DFT results

At the DFT (r2SCAN) level, CaPtP2O8 (space group P-3) shows a formation energy of -2.1 eV atom⁻¹.